Calculated properties

Task: estimate the optB88-vdW result for tetragonal barium zinc antimonide BaZnSb2 in P4/nmm, No. 129.
Answer: mean atomic volume 31.5 Å^3/atom

Task: estimate the DFT-LDA result for tetragonal Co2MnPd intermetallic in P4/nmm, No. 129 (remark: without LO-TO splitting).
Answer: highest phonon wavenumber at q = 0 (without LO–TO splitting) 284 cm⁻¹

Task: estimate the HSEsol result for tetragonal LuNb2Al4 intermetallic in I4/mmm, No. 139 (remark: without LO-TO splitting).
Answer: highest phonon wavenumber at q = 0 (without LO–TO splitting) 407 cm⁻¹

Q: What does BLYP give for trigonal platinum germanide Pt2Ge3 in P-3m1, No. 164?
A: The E_form is -0.14 eV atom⁻¹.

Q: What does r2SCAN meta-GGA give for orthorhombic vanadium nickel selenide VNi3Se4 in Ima2, No. 46 (remark: doubtful)?
A: The E_form is -0.43 eV atom⁻¹.

Task: estimate the r²SCAN-L result for ZnPbTi4N2 in P-6m2 (+0.8% biaxial strain in the (0001) plane).
Answer: computed Eg 0.00 eV

Task: estimate the DFT-LDA result for monoclinic ordered Cd0.5Hg0.25Zn0.25S in Pm, No. 6 ((001) in-plane biaxial strain of -1.5%).
Answer: mean atomic volume 22.7 Å^3/atom

Q: What does r2SCAN meta-GGA give for SnGe2Si2 in Imm2 (+1.5% uniaxial strain along [100])?
A: The lattice constant a is 4.122 Å, the unit-cell parameter b is 4.061 Å, the lattice constant c is 28.75 Å, the density is 4.419 g cm⁻³, the average nearest-neighbor distance ⟨dNN⟩ is 2.469 Å and the minimum first-shell distance around Si is 2.407 Å.

Q: What does r²SCAN+D3(BJ) give for monoclinic C3H6N2S in P2_1/c, No. 14 (2 GPa)?
A: The lowest Γ-point phonon frequency excluding acoustic modes (imaginary reported as negative) is 14.63 cm⁻¹.

Task: estimate the r2SCAN meta-GGA result for rhombohedral Al2In3N2P3 in R3m, No. 160.
Answer: E_form -0.38 eV atom⁻¹

When CaO (phase not stated) is measured, the electron mass is 0.5 m_e (700 K, Hall mobility).
Q: What does WC give for cubic quicklime (CaO) in Pm-3m, No. 221?
A: The effective mass of electrons is 0.59 m0.

Task: estimate the DFT-LDA result for orthorhombic manganese iridium oxide Mn2IrO4 in Imma, No. 74 (Imma configuration, 62% heteroatomic pairs) (remark: not the ground state; doubtful: it includes the strain energy of another functional's geometry).
Answer: E_form -1.17 eV atom⁻¹